Simulation summary

Compound & Space group & Theory & Remark & Top optical phonon [cm⁻¹] \\
\hline
IrBaF6 & R-3m & SevenNet-l3i5 (machine-learned potential) & without LO-TO splitting & 576 \\